Calculated properties

Ca2VO4, film with its surfaces parallel to the (010) planes, ~14 Å thick, indexed on the ordered crystal's axes, outermost Ca replaced by Mg by HSE12s => computed energy gap 4.08 eV
LaHfAu2Ga2 (P-6m2, #187), (11-20) slab, slab thickness = 8.9 Å by hybrid DFT (HSE06) => computed energy gap 0.00 eV
TiNb2Mo (Fm-3m, #225), (110) slab, slab thickness = 4.5 Å by PBEsol+DMFT => computed energy gap 0.00 eV
Mg5LaAg4 (P4/mmm) by DFT (r2SCAN) => computed energy gap 0.00 eV
ordered Sb2S1.5Te1.5 (P2/m, #10), two-dimensional (2D) nanosheet, layer number N = 1 by rMS-RPBEl (remark: doubtful: the gap is so narrow that the bands may be crossed or inverted) => computed energy gap 0.06 eV
BaAu2SnSeS3 (P1, #1) by DD-RSH-CAM => computed energy gap 2.28 eV
Pt4Ag (R-3m, #166), (10-11) slab, slab thickness = 9.5 Å by BEEF-vdW => computed energy gap 0.00 eV
Sc2Ti2Ge2N (I4/mmm, #139), (100) slab, slab thickness = 4.0 Å by hybrid DFT (HSE06) => computed energy gap 0.00 eV
MgCd2S3 (P-3m1, #164), (10-10) slab, slab thickness = 6.5 Å by hybrid DFT (HSE06) => computed energy gap 1.65 eV
RbAuBr4 (P21/c), (001) surface, 17.5 Å film by GLLB-SC => computed energy gap 2.58 eV
URhSn (P-62m, #189) by DFT (LDA) => computed energy gap 0.00 eV
Mg3BN3 (magnesium boron nitride) (P63/m, #176) by sX-LDA => computed energy gap 2.75 eV